Crystal; Symmetry; Case; Functional; Lowest optical-branch frequency at the BZ center (negative for an imaginary mode) [1/cm]; Mean high-frequency relative permittivity; Directionally averaged long-wavelength refractive index
Y2SeTe2; P-6m2; on the lattice of Y2STe2; PBE; -69.85; 7.722; 2.779